Computed values

compound & system & functional & remark & energy relative to the wurtzite film [meV per formula unit] \\
\hline
Sc-substituted AlN in the layered hexagonal phase, kept flat, with Sc at 16.7% cation-site occupancy & in-plane lattice fixed to that of wurtzite (0001) at +1% biaxial strain, one Al$_{40}$Sc$_{8}$N$_{48}$ special quasirandom structure & r²SCAN+rVV10 & not checked against measurements & 259.3 \\
B-substituted GaN in the layered hexagonal phase, kept flat, with B at 16.7% cation-site occupancy & in-plane lattice fixed to that of wurtzite (0001) at -2% biaxial strain, one Ga$_{40}$B$_{8}$N$_{48}$ special quasirandom structure & DFT (LDA) & not checked against measurements & 481.2 \\
layered hexagonal (held flat) Al0.67Sc0.33N with La on 8.33% of the cation sites & clamped to the wurtzite phase's (0001) plane at +2% biaxial strain, one quasi-random Al28Sc16La4N48 cell & r²SCAN+rVV10 & not checked against measurements & 193.8 \\
Sc-substituted GaN in the layered hexagonal phase, kept flat, with Sc at 8.33% cation-site occupancy & in-plane lattice fixed to that of wurtzite (0001) at +2% biaxial strain, one Ga$_{44}$Sc$_{4}$N$_{48}$ special quasirandom structure & DFT-PBEsol & not checked against measurements & 392.5 \\
Y-substituted Al$_{0.67}$Sc$_{0.33}$N in the layered hexagonal phase, kept flat, with Y at 8.33% cation-site occupancy & in-plane lattice fixed to that of wurtzite (0001) at +1% biaxial strain, one Al$_{28}$Sc$_{16}$Y$_{4}$N$_{48}$ special quasirandom structure & DFT-PBEsol & not checked against measurements & 126.3 \\
La-substituted GaN in the layered hexagonal phase, kept flat, with La at 33.3% cation-site occupancy & in-plane lattice fixed to that of wurtzite (0001) at +1% biaxial strain, one Ga$_{32}$La$_{16}$N$_{48}$ special quasirandom structure & DFT (LDA) & not checked against measurements & 305.4 \\